Simulation summary

r2SCAN+rVV10 run on PrAgAsP (No. 62) finished: ΔHf = -0.9 eV per atom
r2SCAN run on AlSiCN (Pmc21), (100) surface finished: surface energy per unit area = 2.6 J/m²
r2SCAN run on Hf5Se4 (No. 87) finished: crystal density = 10.52 g/cm³, energy relative to competing phases = 138 meV/atom, E_coh = 5.72 eV per atom, DOS at the Fermi level = 0.37 per eV per atom
HSE06 run on BeSiP2 (I-42d) finished: theoretical minimum direct band gap = 1.85 eV
BEEF-vdW, on RPBE's structures run on (1 1 0)-oriented TiTc2 surface (No. 139) finished: CO adsorption energy (BEEF-vdW) = -2.05 eV
HSE06 run on Mg31ZrC48 (No. 8) finished: theoretical electronic band gap = 0.8 eV
HSE06 run on Ca3Al2O6 (No. 139), neutral oxygen vacancy defect finished: M_tot(with vacancy) − M_tot(pristine) = 0.00 μB
HSE06 run on CoSc7Cl12 (No. 148) finished: theoretical minimum direct band gap = 0.60 eV
r2SCAN run on (0 1 0)-oriented HoTaO4 surface (No. 13) finished: surface energy per unit area = 0.8 J/m²
r2SCAN run on (0 1 0)-oriented SrCu4Si surface (No. 65) (remark: on the SrSi side of (010), N next to Sr, H to Si) finished: r2SCAN final-state (FS) energy of NH3 split into neighbouring adsorbates = -0.64 eV
r2SCAN run on (1 1 0)-oriented Mg3MoN4 surface (No. 31) finished: surface energy per unit area = 1.3 J/m²
r2SCAN run on AgGeAsS (No. 160) finished: ΔHf = -0.1 eV per atom
r2SCAN+rVV10 run on Cs3P2 (C2/c), (021) surface finished: work function Φ = 1.5 eV
r2SCAN run on Pt5Te4 (No. 14), iron in an interstitial position finished: Fe binding energy (one added atom) = -1.41 eV, V(host + one Fe atom) − V(host) = 14.6 Å^3, change in the cell's net magnetic moment due to a single iron interstitial = 3.42 μB
r2SCAN run on TaNb2O6 (No. 136) finished: ΔHf = -2.8 eV per atom
HSE06 run on Rb2TiTeO6 (No. 225) finished: theoretical electronic band gap = 2.6 eV
r2SCAN run on La3Ni4P4O2 (No. 139) finished: crystal density = 6.31 g/cm³, energy relative to competing phases = 11 meV/atom, E_coh = 5.53 eV per atom, DOS at the Fermi level = 0.39 per eV per atom
r2SCAN run on face-centered cubic Co, sulfur in an interstitial position finished: S binding energy (one added atom) = -2.91 eV, V(host + one S atom) − V(host) = 16.5 Å^3, change in the cell's net magnetic moment due to a single sulfur interstitial = -2.39 μB
r2SCAN+rVV10 run on RbNaO (No. 129) finished: ΔHf = -1.3 eV per atom
r2SCAN+rVV10 run on Mg3PdCu (No. 63) finished: volume = 17 Å³/atom
r2SCAN run on (0 1 0)-oriented Cu6ZnAl3 surface (No. 11) finished: surface energy per unit area = 1.3 J/m²
DD-r2SCANH with spin-orbit coupling run on Sr2HgSe3 (No. 9) finished: DD-r2SCANH minimum direct gap minus fundamental gap = 0.02 eV
SCAN run on Li3Sc(BO3)2 (No. 14) finished: crystal density = 2.67 g/cm³
r2SCAN run on hexagonal antiperovskite Ba3SbN, neutral nitrogen vacancy defect finished: E_f(VX) for the most electronegative element X = 2.78 eV, M_tot(with vacancy) − M_tot(pristine) = 0.00 μB
r2SCAN+rVV10 run on RhAsPo (No. 198) (remark: with spin-orbit coupling) finished: energy relative to competing phases = 59 meV/atom
HSE06 run on olivine-type Mn2SiS4 (Pnma) finished: theoretical minimum direct band gap = 2.52 eV
DFT (r2SCAN) run on SrNi4O8 (No. 166), start: r²SCAN finished: band gap of the r2SCAN starting point for G0W0 = 0.29 eV
HSE06 run on Cu2MgSiSe2S2 (Pmn21) finished: ΔHf = -0.8 eV per atom
r2SCAN+rVV10 run on Sr2CaF6 (P-3m1) finished: B0 = 81 GPa
r2SCAN+rVV10 run on (0 0 1)-oriented Sc3CuGe3 surface (No. 12) finished: work function Φ = 4.5 eV
r2SCANh run on NaY18Cu5Si6S42 (R3) finished: net magnetic moment μ = 0.0 μB/atom
r2SCAN run on petedunnite (CaZnSi2O6) (C2/c), (22-1) surface finished: surface energy per unit area = 1.1 J/m²